First-principles data

Heusler Cu<sub>2</sub>TiAl, aluminum–copper anti-site defect pair, charge: 0
functional: r²SCAN
energy to exchange two nearby atoms: 1.20 eV

monoclinic As<sub>2</sub>Te<sub>3</sub>
functional: r2SCAN+rVV10
nearest neighbours (As–Te): 2.64 Å

orthorhombic CaTiO<sub>3</sub> (Pnma), substitutional erbium impurity at the calcium site (Er<sub>Ca</sub>)
functional: HSE
remark: further charges may be stable; By its imaginary polar vibration the perfect crystal would distort at 0 K, and these numbers are for the undistorted form; 4f levels left out
transition level above valence band (+1/0): 3.92 eV
transition level below conduction band (+1/0): 0.00 eV

ZnS (F-43m), diffusion of zinc-site nickel via zinc vacancies, zinc-blende, charge state -2, unpaired electrons: 2
functional: r²SCAN
migration barrier (in all three dimensions): 1.20 eV
top of the highest hop in which the guest moves: 0.90 eV

Cu<sub>2</sub>CdGeSe<sub>2</sub>S<sub>2</sub> (Fmm2), hole trapped by its own lattice distortion
functional: r²SCAN
remark: no self-trapped carrier was found
trapping energy: 0.00 eV

Er<sub>2</sub>MgSe<sub>4</sub> (Fd-3m), substitutional lithium impurity at the magnesium site (Li<sub>Mg</sub>), optimal growth conditions for forming the defect
functional: r2SCAN+rVV10 with HSE06 band edges
remark: further charges may be stable
formation energy with Fermi level at valence band top (charge 0): 1.13 eV
formation energy with Fermi level at valence band top (charge -1): 1.35 eV

SrAg<sub>2</sub>MnV<sub>2</sub>O<sub>8</sub>(001) surface (C2/c), outermost layer a half layer of SrO<sub>2</sub>, subsurface V, from the bulk band edges
functional: HSE
electron affinity: 2.31 eV

B2 YIn (Pm-3m), (111) surface, ending in half a plane of In over Y
functional: r²SCAN
work function: 3.68 eV